Calculated properties

When Ta3Cu2 in I4/mmm is calculated with LDA, the calculated E_gap is 0.00 eV.
We ran PBEsol+DMFT on CoPt4 in I4/m and found that its calculated E_gap is 0.00 eV.
When La2Sc4In3Ga3 in I4/mmm is calculated with PBEsol, the calculated E_gap is 0.00 eV.
When CrB-type TaB (applied [100]–[010] shear of +3%) is calculated with HSE06, the calculated E_gap is 0.00 eV. Experimentally, unstrained TaB (Cmcm) has a band gap of 0 eV (a metal, no gap).
We ran DD-PBE0 on InAl₂PAs₂ in P3m1, #156 (under uniaxial strain of +2% in the [0001] direction, other dimensions fixed) and found that its calculated E_gap is 1.28 eV.
When B₃N₂Sb in P3m1, #156 is calculated with LDA, the calculated E_gap is 0.00 eV.
We ran HSE06 on K2PbSTe in P21/m and found that its calculated E_gap is 1.66 eV.
When InGaAs2 in Cm is calculated with HISS, the calculated E_gap is 1.10 eV. Experiment gives Ga0.5In0.5As (alloy) a band gap of 0.8 eV (polycrystal, 100 K, direct, n = 5e16 to 2.5e18 cm-3, photoconductivity).
When γ-CuTi-type TiAg is calculated with optB88-vdW, the calculated E_gap is 0.00 eV.
When BaMg₂As₂ in I4/mmm, #139 is calculated with HSE06, the calculated E_gap is 1.12 eV.
We ran LDA on W₂MoGeC₄ in P3m1, #156 and found that its calculated E_gap is 0.00 eV.
We ran HSE12s on Si5C3 in R3m and found that its calculated E_gap is 0.00 eV.
We ran LDA on KMgCuS₂ in P2/c, #13 (4.5 GPa) and found that its calculated E_gap is 2.04 eV.
When Ba₂Cu₃AgO₄ in C2/m, #12 (4.5 GPa) is calculated with r2SCAN+rVV10, the calculated E_gap is 1.87 eV.
When AgAuCuVTe₄ in P222, #16 is calculated with HISS (remark: doubtful: the k-points may have missed a band edge, or a crossing of bands), the calculated E_gap is 1.20 eV.
We ran LDA on B3N2P in I-4m2 (at 6 GPa) and found that its calculated E_gap is 1.27 eV.